crystal	space group	functional	result
Mn3CrW2	R-3m	r²SCAN	magnetic moment 0.83 Bohr magnetons per atom
Ni3Mn2As	R-3m	r²SCAN	ratio of absorption cross-section to particle volume for a small sphere suspended in water at wavelengths of 400 to 700 nm 17 μm²/μm³; ratio of absorption cross-section to particle volume for a small sphere suspended in water at wavelengths of 700 to 1350 nm 4.6 μm²/μm³
Cs2ZnSiS4	Fddd	r²SCAN+rVV10	electric field gradient (EFG) Vzz at cesium nuclei 8.87 ×10²¹ V/m²; EFG asymmetry parameter η at the Cs site 0.46; magnitude of the Cs quadrupole coupling constant 0.736 MHz; Cs NQR frequency ν_NQR (highest line) 0.154 MHz; electric field gradient (EFG) Vzz at zinc nuclei -1.90 ×10²¹ V/m²; EFG asymmetry parameter η at the Zn site 0.19
Ga2Ni3Y	P6/mmm	r²SCAN	per-atom electron population of the occupied Ga(4p) states 2.5; normalized first moment of the occupied Ga 4p projected density of states about EF -3.73 eV
AgLaAs	P63/mmc	r²SCAN	volume per atom 23.9 Å3/atom
Cu2Sr	I41/amd	r²SCAN	imaginary part of the dielectric constant due to interband transitions at 0.5 eV 47; imaginary part of the dielectric constant due to interband transitions at 0.75 eV 29; imaginary part of the dielectric constant due to interband transitions at 1 eV 26; imaginary part of the dielectric constant due to interband transitions at 1.25 eV 20; imaginary part of the dielectric constant due to interband transitions at 1.5 eV 16; imaginary part of the dielectric constant due to interband transitions at 2 eV 15
PbInGaF6	P312	r²SCAN+SOC	spin splitting of the valence band 1 meV; conduction band spin-splitting energy 75 meV; spin-splitting coefficient α for conduction electrons 0.45 eV Å
Bi2Rh2TiHf	Pm	r²SCAN	B0 137 GPa